Ru(cyclo[CCHCHCHCH])Cp adsorbed on Ru(10-11)
functional: RPBE//rev-vdW-DF2
remark: the same calculation in rev-vdW-DF2 missed its lab check
energy of formation from Ru(s), CH4(g) and H2(g): 11.57 eV